formula; symmetry; case; functional; remark; result
Ti3Ir2NiIn2Al; Amm2; -; DFT (PBEsol); -; "DOS near EF (about ±0.2 eV) 0.429 states/eV per atom; Hill-averaged shear modulus GH 77.92 GPa; E_VRH 202.6 GPa; Hill-averaged Poisson ratio 0.300; polycrystalline longitudinal sound velocity 5.231 km s⁻¹; vt (polycrystal) 2.796 km s⁻¹"
MoPdRh₇; #44; -; MACE-MPA-0 (machine-learned potential); -; average volume per atom 14.5 Å^3/atom
Na₂In₂GeSe₆; #9; Sb(Ge), site fraction 1/4; MACE-MPA-0+D3(BJ) (machine-learned potential); -; substitution energy 0.93 eV
TiAl₂; #141; Ag(Ti), site fraction 1/8; optB88-vdW; doubtful: it includes the strain energy of another functional's geometry; substitution energy 1.74 eV
In₃Ga₃S₈; #44; v(In) (q = 0) (4-fold site), supercell of 28 atoms; r2SCAN meta-GGA; -; "mean outward displacement of first-shell atoms from the defect site -0.049 Å; maximum host-atom displacement 0.243 Å"
Y₆As₅S; #12; Sᵢ (q = 0), 36-atom simulation cell, with respect to the elemental phases; SevenNet-0 (machine-learned potential); -; defect formation enthalpy ΔHf 1.20 eV
BaRuP; P4/nmm; (101) surface, 3.7 Å film; HSE06 hybrid DFT; doubtful: it includes the strain energy of another functional's geometry; surface formation energy 1.00 J m-2
Ba₂IrO₄; #139; Sc(Ir), site fraction 1/5; r2SCAN meta-GGA; -; DOS near EF (about ±0.4 eV) 0.400 states/eV per atom
Mn₃ZnF₈; #21; v(F) (q = 0) (site 2 of 3), supercell of 36 atoms; DFT (PBEsol); not the ground state; "total spin magnetic moment of the cell 44 Bohr magnetons; highest spin moment of any atom 4.377 Bohr magnetons"
(100)-oriented Ca₂Pt₂Ge surface; #43; 4.9 Å thick film; optB88-vdW; doubtful: it includes the strain energy of another functional's geometry; surface formation energy 1.19 J m-2
(100)-oriented Ir₂Co₄Pt surface; #44; 3.9 Å thick film; r2SCAN meta-GGA; -; "DOS near EF (about ±0.2 eV) 0.881 states/eV per atom; spin polarization around the Fermi energy -46.08 %; highest spin moment of any atom 2.210 Bohr magnetons"
pentaniobium trisilicide (Nb₅Si₃); #69; Au(Si) (site 2 of 3), site fraction 1/12; HSE06 hybrid DFT; doubtful; substitution energy 2.53 eV
PbSn3S4; Pm; neutral Sn vacancy (site 1 of 3), 32-atom cell; rVV10; -; "calculated largest energy gap near the Fermi level 0.758 eV; calculated HOMO-LUMO energy gap ΔEHL 0.000 eV"
(010)-oriented PtGeSb surface; #14; 12.9 Å thick film; r2SCAN meta-GGA; -; DOS near EF (about ±0.2 eV) 0.269 states/eV per atom
BaGeAs₂O₈; #12; v(O) (q = 0) (site 3 of 3), 36-atom simulation cell, with respect to the elemental phases; MACE-MPA-0 (machine-learned potential); -; defect formation enthalpy ΔHf 2.53 eV
(112̄0)-oriented VNiGa surface; #187; 10.1 Å thick film; DFT (PBEsol); -; surface formation energy 2.23 J m-2